{"compound": "AuRh7", "space_group": "Fm-3m", "method": "SCAN", "electronic DOS in a window of about ±0.2 eV centered on the Fermi energy [states/eV per atom]": 1.570}
{"compound": "AsMnSrZn", "space_group": "P4/nmm", "method": "HSE06", "net magnetic moment μ [μB per atom]": 1.16}
{"compound": "Ti2GaN", "space_group": "P63/mmc", "system": "+1.6% uniaxial strain along [1-100]", "method": "HSE06", "cell volume per atom [Å³ per atom]": 12.9}
{"compound": "BeHgP", "space_group": "P63/mmc", "method": "MACE-MPA-0 (machine-learned potential)", "enthalpy of formation [eV atom⁻¹]": 0.11}
{"compound": "Nb3VSe10", "space_group": "Pm", "system": "+1% biaxial strain in the (001) plane", "method": "LDA", "electronic DOS in a window of about ±0.4 eV centered on the Fermi energy [states/eV per atom]": 0.270}
{"compound": "potassium cyanide", "space_group": "Cc", "system": "at 0.5 GPa", "measured": "KCN (Fm-3m) at ambient pressure: refractive index = 1.41 (single crystal, at 589 nm, 298 K)", "method": "PBEsol", "lowest photon energy hν with α ≥ 10 μm⁻¹ [eV]": 6.021, "power reflection coefficient at 589 nm [%]": 5.219, "589 nm refractive index": 1.592, "extinction coefficient κ (λ = 589 nm)": 0.000, "193 nm refractive index": 2.018, "extinction coefficient κ (λ = 193 nm)": 0.318}
{"compound": "Hg3Te4Zn", "space_group": "Pc", "method": "PBEsol+D3(BJ)", "remark": "doubtful: it includes the strain energy of another functional's geometry", "ΔE vs. I-42m order [meV per atom]": 4.019}
{"compound": "Co4Ni3Pd", "space_group": "P2/m", "method": "OFR2", "net magnetic moment μ [μB per atom]": 1.15}
{"compound": "TiNiCu2", "space_group": "P21/m", "method": "PBEsol", "enthalpy of formation [eV atom⁻¹]": -0.16}
{"compound": "zirconium diselenide", "system": "ultrathin sheet", "method": "HSE06", "calculated energy gap [eV]": 1.29}
{"compound": "Ca3F2Sn", "space_group": "Cmcm", "system": "at 1 GPa", "method": "SevenNet-l3i5 (machine-learned potential)", "cell volume per atom [Å³ per atom]": 22.4}
{"compound": "C2H8N2", "space_group": "P21/c", "method": "HSE06+D3", "calculated E_g^dir [eV]": 5.793}
{"compound": "Nb3Cr", "space_group": "P4/mmm", "method": "HSE06", "cell volume per atom [Å³ per atom]": 16.2}
{"compound": "C14H14N4O4", "space_group": "P-1", "system": "at 1 GPa", "method": "HSE06+D3", "calculated E_g^dir [eV]": 3.151}
{"compound": "HgIr2Mo", "space_group": "P4/mmm", "method": "HSE06", "cell volume per atom [Å³ per atom]": 15.7}
{"compound": "sodium hexafluorotantalate", "space_group": "R-3m", "method": "r2SCAN", "lowest photon energy hν with α ≥ 10 μm⁻¹ [eV]": 7.021, "power reflection coefficient at 589 nm [%]": 3.823, "589 nm refractive index": 1.486, "extinction coefficient κ (λ = 589 nm)": 0.000, "193 nm refractive index": 1.822, "extinction coefficient κ (λ = 193 nm)": 0.000}
{"compound": "Pt3SnTe8", "space_group": "P2/m", "method": "SCAN", "remark": "doubtful: it includes the strain energy of another functional's geometry", "enthalpy of formation [eV atom⁻¹]": -0.41}
{"compound": "CdPbTe2", "space_group": "P4/mmm", "method": "PET-OMAD-S (machine-learned potential)", "incompressibility [GPa]": 45}
{"compound": "tungsten diboride", "space_group": "R-3m", "method": "optB88-vdW", "remark": "doubtful: it includes the strain energy of another functional's geometry", "enthalpy of formation [eV atom⁻¹]": -0.33}
{"compound": "HgMg5S4Se2", "space_group": "P3m1", "method": "MGGAC", "calculated energy gap [eV]": 2.27}
{"compound": "CdMgSSe", "space_group": "R3m", "method": "PBEsol", "calculated E_g^dir [eV]": 1.171}
{"compound": "AuCo3Sn6", "space_group": "R-3m", "method": "PBEsol", "cell volume per atom [Å³ per atom]": 19.0}
{"compound": "InMgPSn", "space_group": "P4mm", "method": "BLYP", "electronic DOS in a window of about ±0.2 eV centered on the Fermi energy [states/eV per atom]": 0.361, "mean Fermi velocity ⟨v_F⟩ [10⁵ m/s]": 6.033}
{"compound": "sulphur dioxide", "space_group": "Aea2", "system": "at 6 GPa", "method": "r2SCAN+D3(BJ)", "directionally averaged hole effective mass (harmonic mean) [mₑ]": 1.385}